Relaxed structures from a DFT study of Mg on Ga's site next to Zn on Ga's site in GaN (P63mc)

They can include metastable forms, forms that only their symmetry keeps from distorting, and reference structures, such as a clean host or a free molecule. Many lattices were held, and may come from another functional. Learned potentials proposed many of the starting structures, and made any amorphous part.

A supercell with the defect (76 Ga, 1 Mg, 78 N and 1 Zn atoms, net moment 2 μB), relaxed in HSE06:
156
Lattice="11.1438 -2.7574 5.1846 -1.592 -8.2721 10.3692 6.3679 -5.5148 -10.3692" pbc="T T T"
N 7.959 -6.44 -8.417
Ga 6.372 -7.354 -7.778
N 9.543 -7.355 -5.824
N 12.706 -7.357 -5.822
N 6.366 -7.348 -5.826
N 4.766 -4.601 -5.814
Ga 6.372 -9.186 -5.187
Ga 4.774 -6.435 -5.182
Ga 7.956 -6.43 -5.185
Ga 11.125 -6.431 -5.183
N 6.387 -9.168 -3.244
N 9.556 -9.189 -3.23
N 12.735 -9.192 -3.23
N 15.914 -9.203 -3.223
N 4.777 -6.434 -3.228
N 7.964 -6.426 -3.23
N 11.139 -6.432 -3.229
N 3.185 -3.679 -3.229
N 6.369 -3.677 -3.234
Ga 4.793 -10.083 -2.59
Ga 7.961 -10.111 -2.596
Ga 11.143 -10.112 -2.593
Ga 14.323 -10.115 -2.589
Ga 9.55 -7.352 -2.591
Ga 12.729 -7.354 -2.589
Ga 15.924 -7.351 -2.592
Ga 6.375 -7.345 -2.589
Ga 4.781 -4.596 -2.593
Ga 7.962 -4.59 -2.593
N 6.462 -12.922 -0.677
N 4.777 -10.003 -0.679
N 7.963 -10.11 -0.641
N 11.146 -10.108 -0.638
N 14.325 -10.109 -0.638
N 9.554 -7.351 -0.636
N 12.734 -7.352 -0.636
N 3.173 -7.332 -0.639
N 6.382 -7.33 -0.638
N 4.783 -4.597 -0.639
N 7.966 -4.588 -0.638
N 11.145 -4.596 -0.64
N 3.198 -1.858 -0.639
Mg 4.818 -11.925 -0.06
Ga 7.969 -11.961 -0.01
Ga 11.154 -11.946 0.003
Ga 14.33 -11.947 -0.003
Ga 3.193 -9.181 -0.007
Ga 6.362 -9.179 -0.01
Ga 9.548 -9.192 -0.002
Ga 12.735 -9.19 0
Ga 4.778 -6.436 -0.003
Ga 7.966 -6.425 0.003
Ga 11.144 -6.433 0.002
Ga 14.327 -6.434 0.002
Ga 3.19 -3.684 0.002
Ga 6.372 -3.676 0.001
Ga 9.556 -3.674 0.011
Ga 1.607 -0.918 -0.006
N 14.322 -11.942 1.943
N 9.541 -14.707 1.953
N 4.76 -11.96 1.995
N 7.959 -11.951 1.952
N 11.14 -11.94 1.957
N 3.18 -9.189 1.952
N 6.364 -9.196 1.951
N 9.549 -9.192 1.953
N 12.734 -9.191 1.954
N 1.59 -6.434 1.954
N 4.775 -6.436 1.953
N 7.954 -6.447 1.956
N 11.147 -6.445 1.955
N 3.185 -3.681 1.955
N 6.368 -3.679 1.956
N 9.552 -3.742 1.955
Ga 6.352 -12.865 2.582
Ga 9.549 -12.867 2.591
Ga 12.74 -12.861 2.598
Ga 4.77 -10.129 2.583
Ga 7.954 -10.115 2.586
Ga 11.141 -10.104 2.594
Ga 14.33 -10.109 2.596
Ga 3.184 -7.356 2.59
Ga 6.363 -7.364 2.59
Ga 9.55 -7.354 2.593
Ga 12.742 -7.355 2.596
Ga 1.594 -4.597 2.592
Ga 4.778 -4.599 2.592
Ga 7.96 -4.603 2.594
Ga 11.152 -4.598 2.599
Ga 3.18 -1.84 2.591
Ga 6.366 -1.836 2.593
N 6.371 -12.869 4.549
N 9.55 -12.866 4.547
N 1.593 -10.112 4.544
N 4.772 -10.109 4.549
N 7.958 -10.11 4.544
N 11.14 -10.105 4.547
N 3.185 -7.354 4.543
N 6.361 -7.362 4.545
N 9.551 -7.355 4.547
N 12.737 -7.352 4.547
N 1.593 -4.595 4.542
N 4.772 -4.599 4.546
N 7.941 -4.62 4.548
N 14.212 -15.693 4.593
N 12.731 -12.86 4.551
N 11.147 -4.603 4.551
Ga 12.681 -14.694 5.196
Ga 4.773 -11.951 5.173
Ga 7.956 -11.947 5.183
Ga 11.139 -11.943 5.185
Ga 3.184 -9.191 5.184
Ga 6.363 -9.198 5.184
Ga 9.546 -9.193 5.185
Ga 12.731 -9.187 5.188
Ga 7.95 -6.451 5.185
Ga 1.595 -6.433 5.182
Ga 4.774 -6.437 5.183
Ga 11.145 -6.438 5.186
Ga 3.182 -3.677 5.185
Ga 6.361 -3.68 5.185
Ga 9.534 -3.73 5.198
N 12.724 -14.705 7.146
N 7.961 -11.944 7.14
N 11.141 -11.948 7.138
N 3.186 -9.193 7.14
N 6.369 -9.195 7.14
N 9.55 -9.191 7.139
N 1.619 -6.43 7.126
N 4.783 -6.435 7.137
N 7.959 -6.438 7.138
N 11.145 -6.437 7.138
Ga 9.55 -12.867 7.776
Ga 12.737 -12.863 7.775
Ga 1.596 -10.112 7.78
Ga 4.777 -10.113 7.776
Ga 7.962 -10.109 7.785
Ga 11.143 -10.11 7.776
Ga 0.029 -7.355 7.779
Ga 3.192 -7.353 7.779
Ga 6.369 -7.357 7.776
Ga 9.553 -7.353 7.775
N 4.781 -10.112 9.73
N 7.968 -10.104 9.742
N 11.149 -10.112 9.725
N 3.213 -7.354 9.732
N 6.375 -7.351 9.728
N 9.556 -7.344 9.724
Ga 11.145 -11.949 10.366
Ga 3.187 -9.192 10.367
Ga 6.369 -9.187 10.379
Ga 9.569 -9.179 10.384
N 11.147 -11.959 12.313
N 6.314 -9.16 12.322
N 9.628 -9.146 12.311
Zn 8.003 -10.088 12.892
